Computed values

1. Pt3SSe3Te2 (Cm), neutral Pt vacancy (next to 5 Se and 1 Te), 27-atom cell, from the pure elements: HSE06+D3(BJ) (remark: doubtful: it includes the strain energy of another functional's geometry) formation energy 2.80 eV
2. ZrMo3S6Te2 (#156), neutral Mo vacancy defect (Vac_Mo) (site 3 of 3), 36-atom cell, from the pure elements: vdW-DF-cx (remark: doubtful: it includes the strain energy of another functional's geometry) formation energy 3.98 eV
3. Ca2BiTaO6 (R-3), neutral Ca vacancy, 30-atom cell, from the pure elements: HSE06 formation energy 7.11 eV
4. Ag3Cu2Al3 (#156), neutral Cu-on-Al antisite (Cu_Al) (next to 3 Ag and 9 Al), 32-atom cell, from the pure elements: HSE06 (remark: doubtful: it includes the strain energy of another functional's geometry) formation energy -0.27 eV
5. SrLaPt2P2 (#194), neutral La-on-Pt antisite (La_Pt), 48-atom cell, from the pure elements: PET-OMat-S (machine-learned potential) formation energy 2.32 eV
6. Ir3PtAl4 (#123), neutral Al vacancy defect (Vac_Al) (13-fold site), 32-atom cell, from the pure elements: PET-OMat-S (machine-learned potential) formation energy 2.08 eV
7. CsK2Br3 (#71), neutral Br vacancy defect (Vac_Br) (site 2 of 2), 30-atom cell, from the pure elements: PBEsol formation energy 4.09 eV
8. Ti2Pt2GeSi (R3m), neutral Ge vacancy (site 2 of 2), 48-atom cell, from the pure elements: PET-OMat-S (machine-learned potential) formation energy 3.43 eV
9. AgAuS2 (#14), neutral Au vacancy defect (Vac_Au), 32-atom cell, from the pure elements: vdW-DF3-opt1 (remark: doubtful: it includes the strain energy of another functional's geometry) formation energy 2.08 eV
10. PbGe2Br6 (#166), neutral Br vacancy defect (Vac_Br) (site 1 of 3), 36-atom cell, from the pure elements: r2SCAN+rVV10 (remark: doubtful: the cells may differ in a second way, such as a distortion that only some of them made, so their differences needn't come from the stated change) formation energy 2.76 eV
11. AgSnBi (#166), neutral interstitial Ag (Ag_i), 24-atom cell, from the pure elements: vdW-DF-cx (remark: doubtful: it includes the strain energy of another functional's geometry) formation energy -0.30 eV
12. langasite Ba3Fe3Si2TaO14, neutral Ta-on-Fe antisite (Ta_Fe), 46-atom cell, from the pure elements: PBEsol (remark: not the ground state) formation energy -4.84 eV
13. MgPd14In (#123), neutral Pd vacancy defect (Vac_Pd) (site 2 of 5), 32-atom cell, from the pure elements: r2SCAN formation energy 1.22 eV
14. Cd2HgZnTe4 (Pmm2), neutral Zn vacancy, 32-atom cell, from the pure elements: PBEsol (remark: doubtful) formation energy 1.89 eV
15. Y2Sc4InN7 (#12), neutral Sc vacancy defect (Vac_Sc) (site 1 of 2), 42-atom cell, from the pure elements: r2SCAN formation energy 10.06 eV
16. Ga8Te4SeS3 (Pm), neutral Ga interstitial, 32-atom cell, from the pure elements: HSE06+D3(BJ) (remark: doubtful: it includes the strain energy of another functional's geometry) formation energy 1.59 eV